{"formula": "tetragonal BeHF", "sg": "P-4, no. 81", "xc": "r2SCAN+rVV10", "V/N [Å^3/atom]": 9.6}
{"formula": "cubic TiNbRu2", "sg": "Fm-3m, no. 225", "xc": "GGA-PBE", "V/N [Å^3/atom]": 15.3}